DFT results

PBEsol gives a (101) slab of Ti2TaCo3 (P4/mmm) (film 5.5 angstroms in thickness) a N(E) within ~0.2 eV of EF of 1.092 states/eV per atom.

r²SCAN-L gives a (110) slab of MgPd2Ga (Fm-3m) (film 8.7 angstroms in thickness) a N(E) within ~0.2 eV of EF of 0.431 states/eV per atom.

r²SCAN+rVV10 predicts that a 2D form of 1T-chromium ditelluride (P-3m1) (3 monolayers) has a N(E) within ~0.2 eV of EF of 0.441 states/eV per atom, a spin polarisation near the Fermi level of 38.99 % and a largest atomic spin magnetic moment of 3.068 μ_B.

r²SCAN gives a (100) slab of Ag2Sn (I4/mmm) (film 7.3 angstroms in thickness) a N(E) within ~0.2 eV of EF of 0.384 states/eV per atom.

HSE06 predicts that Mg2Au3Ag3 (Immm) has a N(E) within ~0.2 eV of EF of 0.251 states/eV per atom.

vdW-DF-cx predicts that a (100)-oriented slab of Mn3Ga2Al2 (roughly 8 angstroms thick, using the ordered phase's crystallographic axes, outermost aluminum atoms replaced by tin) has a N(E) within ~0.2 eV of EF of 0.646 states/eV per atom, a spin polarisation near the Fermi level of -7.79 % and a largest atomic spin magnetic moment of 2.955 μ_B.

PBEsol predicts that a (100)-oriented slab of Pt8Al (≈8-Å-thick layer, film plane {110} in the underlying cubic frame) has a N(E) within ~0.2 eV of EF of 1.239 states/eV per atom.

r²SCAN-L gives a (100) slab of TiRh2 (Pnma) (film 10.5 angstroms in thickness) a N(E) within ~0.2 eV of EF of 0.769 states/eV per atom.

HSE06 gives a (10-10) slab of MgScGa (P-62m) (film 12.0 angstroms in thickness) a N(E) within ~0.2 eV of EF of 0.415 states/eV per atom.

vdW-DF-C09 predicts that a (100) film of Pt2Pd2Sn (about 9 Å thick ({100} on the underlying tetragonal axes), with Cu for the outermost Pd) has a N(E) within ~0.2 eV of EF of 0.496 states/eV per atom.

vdW-DF-cx predicts that Heusler ScPd2Al has a N(E) within ~0.2 eV of EF of 0.481 states/eV per atom and an avg. Fermi velocity vF of 6.335 10⁵ m/s.

AM05 gives Co5Pd (P4/mmm) a N(E) within ~0.2 eV of EF of 1.135 states/eV per atom, a spin polarisation near the Fermi level of -71.54 % and a largest atomic spin magnetic moment of 1.692 μ_B.

LDA gives a (110)-oriented slab of MgScAu2 (approximately 9 Å thick, with Cu on the outermost Au sites) a N(E) within ~0.2 eV of EF of 0.623 states/eV per atom.

HISS+SOC predicts that a (100)-oriented slab of LaIrAl3 (approximately 9 Å thick, with Ga on the outermost Al sites) (remark: doubtful) has a N(E) within ~0.2 eV of EF of 0.464 states/eV per atom.

r²SCAN predicts that a (100)-oriented slab of YPdBC (roughly 9 angstroms thick, using the ordered phase's crystallographic axes, outermost palladium atoms replaced by copper) has a N(E) within ~0.2 eV of EF of 0.299 states/eV per atom.

HSE06 gives a (100) slab of MoPd7 (I4/mmm) (film 7.8 angstroms in thickness) a N(E) within ~0.2 eV of EF of 0.469 states/eV per atom.

rVV10 predicts that a 2D form of ordered Ga2S1.5Te1.5 (Cm) (layer number N = 1) has a N(E) within ~0.2 eV of EF of 0.159 states/eV per atom.

r²SCAN predicts that a (010) slab of Ba2Au6AgZn (C2/m) (film 13.8 angstroms in thickness) has a N(E) within ~0.2 eV of EF of 0.281 states/eV per atom.

LDA predicts that a (100) slab of RhPt3 (I4/mmm) (film 9.7 angstroms in thickness) has a N(E) within ~0.2 eV of EF of 1.863 states/eV per atom.

HSE06 gives the (101) surface of Sr2Ag (I4/mcm) (7.9 Å film) a N(E) within ~0.2 eV of EF of 0.596 states/eV per atom.

PBEsol predicts that Ti3Pd4In2 (P-3m1) has a N(E) within ~0.2 eV of EF of 0.821 states/eV per atom, a spin polarisation near the Fermi level of 7.18 % and a largest atomic spin magnetic moment of 0.250 μ_B.

r²SCAN+SOC predicts that a (10-10) slab of Cs2BiF6 (P-3m1) (film 11.2 angstroms in thickness) (remark: doubtful: the average over energy may be far from the value at the Fermi level itself, and can even change the other way) has a N(E) within ~0.2 eV of EF of 0.561 states/eV per atom.

PBEsol predicts that a (100) slab of TaRhNiCu (I-4m2) (film 5.7 angstroms in thickness) has a N(E) within ~0.2 eV of EF of 0.978 states/eV per atom.

vdW-DF3-opt1 gives a (311) slab of RhSn2 (Fm-3m) (film 11.4 angstroms in thickness) a N(E) within ~0.2 eV of EF of 0.490 states/eV per atom.

r²SCAN-L predicts that La3BiSe2 (P-3m1) has a N(E) within ~0.2 eV of EF of 0.519 states/eV per atom.

rVV10 predicts that a 2D form of TaSn3S4Se4 (Pm) (3 monolayers) (remark: doubtful) has a N(E) within ~0.2 eV of EF of 0.250 states/eV per atom.

r²SCAN+SOC gives a (110) slab of BaCaZn (P4/mmm) (film 5.5 angstroms in thickness) (remark: doubtful) a N(E) within ~0.2 eV of EF of 1.062 states/eV per atom.

r²SCAN predicts that the (110) surface of Co5Ga4Al (P4/mmm) (8.0 Å film) has a N(E) within ~0.2 eV of EF of 0.623 states/eV per atom.

PBEsol gives BaY2NiO5 (Immm) (remark: not the ground state) a N(E) within ~0.2 eV of EF of 0.300 states/eV per atom, a spin polarisation near the Fermi level of -60.30 % and a largest atomic spin magnetic moment of 0.977 μ_B.

r²SCAN gives NiGa2Al (Cmcm) a N(E) within ~0.2 eV of EF of 0.237 states/eV per atom.

LDA gives Au4Ag3Sn2 (C2/m) a N(E) within ~0.2 eV of EF of 0.252 states/eV per atom.

rev-vdW-DF2 predicts that the (010) surface of La2AlSi (Pmc21) (18.2 Å film) has a N(E) within ~0.2 eV of EF of 1.127 states/eV per atom.